Computed values

## MnNbO6Zn2 [P1, triclinic]
DFT-PBEsol results
net magnetic moment μ: 0.40 μB per atom

## Al3Co2Ti3 [P-62m, hexagonal]
vdW-DF2 results
average DOS within approximately ±0.4 eV of the Fermi level: 0.637 states/eV per atom

## GeLaTa, film with its surfaces parallel to the (100) planes, ≈8-Å-thick layer with the outermost La substituted by Sc, indices in the ordered crystal's lattice basis
DFT-PBEsol results
workfunction: 4.11 eV

## low-cristobalite AlO4P
HSE06@PBE results
computed energy gap: 7.49 eV
experimental value: AlO4P (phase not stated): optical gap = 8.1 eV

## Rb2NaNiF6 [Fm-3m]
DFT (r2SCAN) results
remark: doubtful: the run may have ended in a false, metastable or unconverged electronic or spin state
net magnetic moment μ: 0.30 μB per atom

## Mo3Ru [Pm-3n, cubic], Cu-on-Ru substitution (Cu_Ru), 1 of 8 replaced
DFT-PBEsol results
average DOS within approximately ±0.4 eV of the Fermi level: 1.025 states/eV per atom

## TiPt3Se8 [P-3m1], neutral Se-on-Pt antisite (site 2 of 2), 36-atom cell
GFN1-xTB (tight binding) results
average DOS within approximately ±0.4 eV of the Fermi level: 0.698 states/eV per atom

## GaYZn2 [P63/mmc, hexagonal]
PET-OMat-S (machine-learned potential) results
Voigt–Reuss–Hill shear modulus: 25.29 GPa
E_Hill: 67.42 GPa
c11: 95.39 GPa
c12: 55.62 GPa
c13: 54.64 GPa
c33: 86.07 GPa

## AlCa2GaIn2Mg10 [C2, monoclinic]
AM05 results
remark: doubtful: it includes the strain energy of another functional's geometry
mixing enthalpy with respect to C2/c CaMg5InGa and C2/c CaMg5AlIn: -1.510 meV/atom

## SiZr2 [I4/mcm, tetragonal], Rh-on-Zr substitution (Rh_Zr), 1 of 16 replaced
MS1 results
remark: doubtful: it includes the strain energy of another functional's geometry
ΔE_sub: 0.75 eV

## ordered Cd0.8Zn0.2O(11-20) [R3m, rhombohedral], 7.0 Å thick layer
GAM results
ionization potential (IP): 5.73 eV

## S4SnTe [P2/m, monoclinic], two-dimensional structure, 4-layer slab
PBEsol+D3(BJ) results
ionization potential (IP): 5.91 eV

## MgNiSi [Pnma], Co substituting for Ni, 1 in 8
HISS results
average DOS within approximately ±0.4 eV of the Fermi level: 0.241 states/eV per atom

## MgSe [R3m, rhombohedral]
DFT (r2SCAN) results
lattice parameter a: 8.433 angstrom
unit-cell parameter c: 30.75 angstrom

## Hf4S5Se5Zr [Cm, monoclinic], two-dimensional structure, 2-layer slab
r2SCAN+rVV10 results
remark: doubtful
electron affinity χ: 5.05 eV

## B1 CdSe, Lu-on-Cd substitution (Lu_Cd), 1 of 16 replaced
r2SCAN+SOC results
ΔE_sub: -3.51 eV